Simulation summary

AlGa2In3As6 (Pmm2), neutral vacant As site (Va_As) (site 2 of 4), 24-atom simulation cell, with respect to the elemental phases / HSE06 (remark: doubtful: it includes the strain energy of another functional's geometry) / formation energy 3.1 eV
In3Rh2Sc3 (P-62m), Sn-on-In substitution (Sn_In), 1 in every 9 substituted / HSE06 (remark: doubtful: it includes the strain energy of another functional's geometry) / substitution energy -0.3 eV
CuAuSr2 (P2_1/m), (010) surface plane, d_slab = 8.9 Å / HSEsol+SOC / computed band gap 0.0 eV
NiAs-type AlAs (P6_3/mmc) / r2SCAN (remark: doubtful) / density of states within about 0.4 eV of the Fermi level 0.207 states/eV per atom
Al2InSb3 (C2), (100) surface plane, d_slab = 6.7 Å / PBEsol (remark: doubtful: the gap is so narrow that the bands may be crossed or inverted) / computed band gap 0.0 eV
Ta2ZrHfTe8 (P-3m1), I-on-Te substitution (I_Te) (site 1 of 4), 1 in every 24 substituted / r2SCAN+D3(BJ) / lattice constant a 3.846 Å / lattice constant c 27.18 Å / mean distance from the doped site to its 3 nearest neighbours 2.988 Å / change in volume per atom 0.701 %
Ga4Au2Sr3 (C2/m), (010) surface plane, d_slab = 9.0 Å / PBEsol / density of states within about 0.2 eV of the Fermi level 0.669 states/eV per atom
AlInCu2Te4 (I-42m) / r2SCAN+SOC (remark: doubtful: it includes the strain energy of another functional's geometry) / formation energy -0.4 eV per atom
MgGa3 (Pm-3m), (111) surface, 11.9 Å film / r2SCAN+SOC / surface energy 0.5 J/m²
Ca5Bi3 (P63/mcm), Ge substituting for Bi, 1 in 12 / PBEsol / substitution energy 0.6 eV
TiCaF6, (001) film, thickness ≈ 8 Å, Br substituted for the outermost F / PBEsol / mean distance to the nearest neighbour 1.991 Å / height between the outermost atoms 9.273 Å / distance from a replaced site to the nearest atom of the rest of the film 2.383 Å
AgLa2F8 (C2/m), (010) surface plane, d_slab = 5.6 Å / PBEsol / surface energy 0.4 J/m²